DyErGeCl2 (P3m1) was studied in r²SCAN+rVV10 (remark: 4f levels left out), where its energy above hull (E_hull) equals 0.0 meV per atom and its ρ_calc equals 6.13 g/cm^3.
Au8GaSb2 (C2/m) was studied in r2SCAN meta-GGA, where its gold 5d occupation number per atom equals 9.7, its centre of gravity of the occupied Au 5d states with respect to the Fermi energy equals -4.53 eV, its gallium 4s occupation number per atom equals 1.5, its centre of gravity of the occupied Ga 4s states with respect to the Fermi energy equals -6.07 eV, its gallium 4p occupation number per atom equals 2.0 and its centre of gravity of the occupied Ga 4p states with respect to the Fermi energy equals -3.97 eV.
Within r²SCAN+rVV10, Na2PuZr2Te6 (C2/m) is found to have a centre of gravity of the occupied Te 5s states with respect to the Fermi energy of -11.44 eV, a tellurium 5p occupation number per atom of 4.6 and a centre of gravity of the occupied Te 5p states with respect to the Fermi energy of -3.03 eV.
Within r²SCAN+U, LaMnO3 (P4/mbm) is found to have a saturation magnetization of 0.78 T and an electron spin polarisation at εF of 100 %.
Hg3AsS4Br (P6_3mc) was studied in r2SCAN meta-GGA, where its shear modulus G equals 13.6 GPa, its Young's modulus equals 34.9 GPa, its Poisson coefficient equals 0.28, its ρ_calc equals 6.26 g/cm^3, its inverse volume compressibility equals 20.8 GPa and its elastic anisotropy (universal index) equals 1.8.
Within r2SCAN meta-GGA, CoNb3Se6 (P6_322) is found to have a nearest-neighbour Co–Se distance of 2.53 Å and a nearest-neighbour Nb–Se distance of 2.60 Å.
Within HSE06 hybrid DFT, NaVO2F2 (P21) is found to have a computed direct gap Eg^dir of 4.45 eV and a computed band-gap energy (incl. SOC) of 3.86 eV.
FeCuZn4 (C2/m) was studied in r2SCAN meta-GGA, where its DOS(EF) equals 0.33 per eV per atom.